* Cu₃O₂(PO₄) in Cmc2₁: DFT (r2SCAN) B0 56 GPa
* FeRuPtGa in F4̄3m: DFT (r2SCAN) B0 220 GPa
* Ca₂YPd₉ in P4/mmm: DFT (r2SCAN) B0 117 GPa
* Sr2AgO3 in Immm: DFT (r2SCAN) B0 98 GPa